InAl7N8 in Cm, B on In's site, an ordered alloy by DD-RSH-CAM → nearest-neighbor B-N distance (charge state +1) 1.53 Å, B displacement from the ideal lattice site, charge state +1 0.52 Å
adsorbed SiHI$_{2}$ on tetragonal MoSi$_{2}$(112) (Si termination, 5.6 I/nm² preadsorbed), A = 1.24 nm² by RPBE//rev-vdW-DF2 (remark: the same calculation in rev-vdW-DF2 missed its lab check on clean surfaces; the surface itself rearranges; the layer rearranges into a higher form than its reference, and a lower one may exist; the search may have missed a lower arrangement of the layer) → E$_{form}$ (ref. HI(g), SiH$_{4}$(g), H$_{2}$(g)) 0.38 eV